Task: estimate the r2SCAN result for CaScGe<sub>2</sub> (Amm2).
Answer: elastic constant (C11) 149 GPa, elastic constant (C12) 47.9 GPa, elastic constant (C13) 23.6 GPa, elastic constant (C22) 135 GPa, elastic constant (C23) 39.0 GPa and elastic constant (C33) 122 GPa

Task: estimate the r2SCAN result for L21 Co<sub>2</sub>MnAl.
Answer: elastic constant (C11) 290 GPa, elastic constant (C12) 152 GPa and elastic constant (C44) 170 GPa

Q: What does r2SCAN give for HfTi2O6 (C2/m)?
A: The elastic constant (C44) is 111 GPa, the elastic constant (C55) is 96.0 GPa, the elastic constant (C66) is 54.8 GPa, the elastic constant (C15) is 3.7 GPa, the elastic constant (C25) is -2.2 GPa and the elastic constant (C35) is -67.6 GPa.

Task: estimate the r2SCAN result for Mg<sub>2</sub>In<sub>5</sub> (P4/mbm).
Answer: elastic constant (C11) 63.4 GPa, elastic constant (C12) 46.1 GPa, elastic constant (C13) 24.2 GPa, elastic constant (C33) 85.8 GPa, elastic constant (C44) 16.0 GPa and elastic constant (C66) 12.2 GPa

Q: What does r2SCAN+rVV10 give for LaOI (P4/nmm)?
A: The elastic constant (C11) is 110 GPa, the elastic constant (C12) is 27.2 GPa, the elastic constant (C13) is 17.4 GPa, the elastic constant (C33) is 24.9 GPa, the elastic constant (C44) is 15.9 GPa and the elastic constant (C66) is 44.3 GPa.

Q: What does r2SCAN give for Sr<sub>3</sub>V<sub>2</sub>H<sub>2</sub>O<sub>5</sub> (Immm)?
A: The elastic constant (C11) is 200 GPa, the elastic constant (C12) is 50.0 GPa, the elastic constant (C13) is 56.2 GPa, the elastic constant (C22) is 289 GPa, the elastic constant (C23) is 86.4 GPa and the elastic constant (C33) is 266 GPa.

Q: What does r2SCAN give for TiRhIn (P4/mmm)?
A: The elastic constant (C11) is 263 GPa, the elastic constant (C12) is 63.4 GPa, the elastic constant (C13) is 108 GPa, the elastic constant (C33) is 177 GPa, the elastic constant (C44) is 72.7 GPa and the elastic constant (C66) is 62.2 GPa.

Q: What does r2SCAN give for Y<sub>3</sub>RuN (Cmcm)?
A: The elastic constant (C11) is 176 GPa, the elastic constant (C12) is 68.3 GPa, the elastic constant (C13) is 52.1 GPa, the elastic constant (C22) is 166 GPa, the elastic constant (C23) is 73.6 GPa and the elastic constant (C33) is 185 GPa.